Crystal & Symmetry & Case & Theory & E(ε) − E(0) [meV/atom] & Direction-averaged in-plane stress σip (positive for tension) [GPa] \\
\hline
MgZn2S3 & P3m1, No. 156 & (0001) in-plane biaxial strain of +1%, no out-of-plane cell relaxation & PBEsol & 1.480 & 1.599 \\